Simulation summary

With r2SCAN+rVV10, we obtain for Si(NH3)2F4 (space group P21/c, monoclinic) a silicon 3p occupation number per atom of 0.8, an occupied Si 3p band centre relative to the VBM of -3.88 eV, a nitrogen 2p occupation number per atom of 4.3, an occupied N 2p band centre relative to the VBM of -3.85 eV, a hydrogen 1s occupation number per atom of 0.4 and an occupied H 1s band centre relative to the VBM of -4.90 eV.
With r2SCAN+rVV10, we obtain for SrLaRh (space group R-3m, rhombohedral) a lanthanum 5d occupation number per atom of 2.1, an occupied La 5d band centre relative to EF of -1.96 eV, a lanthanum 4f occupation number per atom of 0.2, an occupied La 4f band centre relative to EF of -2.21 eV, a rhodium 4d occupation number per atom of 8.6 and an occupied Rh 4d band centre relative to EF of -2.37 eV.
With r2SCAN+U, we obtain for CsNiPO4·6H2O (space group F-43m, cubic) a cesium 5p occupation number per atom of 6.0, an occupied Cs 5p band centre relative to the VBM of -6.51 eV, a nickel 3d occupation number per atom of 8.2, an occupied Ni 3d band centre relative to the VBM of -1.72 eV, a hydrogen 1s occupation number per atom of 0.4 and an occupied H 1s band centre relative to the VBM of -7.03 eV.
With r2SCAN+rVV10, we obtain for C12H8Br2O4S2 (space group C2/c) a carbon 2p occupation number per atom of 2.5, an occupied C 2p band centre relative to the VBM of -6.50 eV, a hydrogen 1s occupation number per atom of 0.6, an occupied H 1s band centre relative to the VBM of -6.57 eV, an oxygen 2p occupation number per atom of 4.1 and an occupied O 2p band centre relative to the VBM of -5.93 eV.